SrTbCuSe3 (strontium terbium copper selenide) (Cmcm, orthorhombic) / r²SCAN / effective mass of electrons 0.61 m_0